Crystal  Space group  Theory  Result
Cs2CeI4Cl2  C2/m  r2SCAN+rVV10  quadrupole coupling size (Cl) 5.94 MHz; highest NQR line (Cl) 3.21 MHz
Y6RuI10  P-1  r2SCAN+rVV10  distance to the next valence band 0.06 eV
Sr2Mg2Zn15  R-3m  r²SCAN  interband ε2 (0.5 eV) 137; interband ε2 (0.75 eV) 66; interband ε2 (1 eV) 40; interband ε2 (1.25 eV) 37; interband ε2 (1.5 eV) 40; interband ε2 (2 eV) 28
Ba2Au2Sn  C2/c  r²SCAN  interband ε2 (0.5 eV) 51; interband ε2 (0.75 eV) 50; interband ε2 (1 eV) 34; interband ε2 (1.25 eV) 30; interband ε2 (1.5 eV) 23; interband ε2 (2 eV) 13
ordered BaZn2Sn0.5Ge1.5  P-4m2  r²SCAN  electrons per atom (filled shells, Ba 5p) 6.0; band centre from the Fermi level (filled shells, Ba 5p) -13.69 eV; electrons per atom (filled shells, Zn 3d) 10; band centre from the Fermi level (filled shells, Zn 3d) -7.59 eV; electrons per atom (filled shells, Sn 5s) 1.7; band centre from the Fermi level (filled shells, Sn 5s) -7.34 eV
La2Rh4BiAs3  P-4m2  r²SCAN  computed band gap with spin-orbit coupling 0.00 eV
Li3U2ZrS6  C2/m  r²SCAN  net moment 0.00 μB per atom
LaMn2Si2B  P4/mmm  r²SCAN  shear modulus 87.6 GPa; Young's modulus 208 GPa; Poisson ratio 0.19; density 5.57 g/cm³; hydrostatic bulk modulus 110 GPa; universal anisotropy index 0.04
La3Fe4Al2  C2/m  r²SCAN  energy of formation -0.02 eV per atom
RbCr3Se3  P63/m  r2SCAN shifted to the HSE06 gap  refractive index at 589 nm (across c) 2.69; refractive index at 589 nm (along c) 2.20
K5PtO2Te  P4/mmm  r2SCAN+rVV10 shifted to the HSE06 gap  refractive index at long wavelengths 1.85; electronic permittivity 3.43; refractive index at 589 nm 1.93; birefringence at long wavelengths 0.138; birefringence at 589 nm 0.183; onset of direct absorption at 1 per μm 2.71 eV
La2Ir2Zn3  C2/m  r²SCAN  states at the Fermi level per eV per atom of its element (La 5d) 0.60; states at the Fermi level per eV per atom of its element (La 4f) 0.094; states at the Fermi level per eV per atom of its element (Ir 5d) 0.39; states at the Fermi level per eV per atom of its element (Zn 3d) 0.011